First-principles data

WNiPb2O6 in Fm-3m, cubic / r²SCAN+U / mean atoms-in-molecules (AIM) charge on Pb: 1.48 e / mean atoms-in-molecules (AIM) charge on Ni: 1.40 e / mean atoms-in-molecules (AIM) charge on W: 3.17 e / mean atoms-in-molecules (AIM) charge on O: -1.25 e
NbGa11La6O28 in C2, monoclinic / r²SCAN / mean atoms-in-molecules (AIM) charge on La: 2.24 e / mean atoms-in-molecules (AIM) charge on Ga: 1.93 e / mean atoms-in-molecules (AIM) charge on Nb: 2.88 e / mean atoms-in-molecules (AIM) charge on O: -1.34 e
Rb2Mg2SeS2 in C2/m / r²SCAN+rVV10 / mean atoms-in-molecules (AIM) charge on Rb: 0.80 e / mean atoms-in-molecules (AIM) charge on Mg: 1.66 e / mean atoms-in-molecules (AIM) charge on Se: -1.59 e / mean atoms-in-molecules (AIM) charge on S: -1.67 e
Cu2U3Sb3 in P63/mmc, hexagonal / r²SCAN / mean atoms-in-molecules (AIM) charge on U: 1.47 e / mean atoms-in-molecules (AIM) charge on Cu: -0.39 e / mean atoms-in-molecules (AIM) charge on Sb: -1.21 e